Within SG4, neutral fluorine at an interstitial site in MgCd₄ZnS₆ (space group Pm) (cell size N_atoms = 24) is found to have a calculated largest energy gap near the Fermi level of 1.506 eV and a calculated E_gap (HOMO-LUMO) of 0.000 eV. Within HSE06, a scandium dopant on a zirconium site in ZrGe₂O₆ (space group C2/c) (1 in every 4 substituted) (remark: doubtful: the cell may not be fully relaxed) is found to have a calculated largest energy gap near the Fermi level of 5.129 eV, a calculated E_gap (HOMO-LUMO) of 0.594 eV and a maximum spin magnetic moment on a single atom of 0.365 μB. Within r2SCAN, a chlorine dopant on an oxygen site in Fr₃OI (space group P6₃/mmc) (1 in every 6 substituted) is found to have a calculated largest energy gap near the Fermi level of 1.612 eV and a calculated E_gap (HOMO-LUMO) of 0.000 eV. Within RS-DDH, YSc5AlN7 (space group Cm) is found to have a calculated largest energy gap near the Fermi level of 1.002 eV and a calculated E_gap (HOMO-LUMO) of 1.002 eV. When undoped BaTiO3 (tetragonal, P4mm) is measured, the band gap is 3.2 eV (approximate). Within HSE06, a silver dopant on a titanium site (site 1 of 2) in hexagonal barium titanium oxide (1 in every 6 substituted) (remark: doubtful: the cell's symmetry or starting geometry may have kept it from a lower structure) is found to have a calculated largest energy gap near the Fermi level of 1.837 eV and a calculated E_gap (HOMO-LUMO) of 0.686 eV. Br substituting for Te in Sb2Se2Te (space group R3m) (1 in 7) was studied in HSE06+D3(BJ), where its calculated largest energy gap near the Fermi level equals 0.511 eV and its calculated E_gap (HOMO-LUMO) equals 0.000 eV. Within r2SCAN, a neutral Lu vacancy (site 2 of 2) in CaLu2Po4 (space group P2/m) (28-atom cell) is found to have a calculated largest energy gap near the Fermi level of 0.928 eV and a calculated E_gap (HOMO-LUMO) of 0.000 eV. Neutral antimony on the arsenic site (next to 1 Al and 3 Ga) in Ga₂Al₂As₃Sb (space group P3m1) (cell size N_atoms = 32) was studied in HSE06, where its calculated largest energy gap near the Fermi level equals 0.821 eV and its calculated E_gap (HOMO-LUMO) equals 0.821 eV. Within HSE06, an iodine dopant on a chlorine site in KAuCl₂ (space group P6₃/mmc) (1 in every 16 substituted) is found to have a calculated largest energy gap near the Fermi level of 4.671 eV and a calculated E_gap (HOMO-LUMO) of 4.671 eV. In experiments on TiO2 (P42/mnm), the band gap is 3.0 eV (rutile, direct). rutile titania (space group P4₂/mnm) was studied in r²SCAN50, where its calculated largest energy gap near the Fermi level equals 6.970 eV and its calculated E_gap (HOMO-LUMO) equals 6.970 eV. Within PBEsol, Ge substituting for Sn in Ta2SnO6 (space group C2/c) (1 in 4) is found to have a calculated largest energy gap near the Fermi level of 2.228 eV and a calculated E_gap (HOMO-LUMO) of 2.228 eV. Within r2SCAN, a copper dopant on a magnesium site in MgAlNO (space group Pca2₁) (1 in every 8 substituted) (remark: doubtful) is found to have a calculated largest energy gap near the Fermi level of 2.609 eV.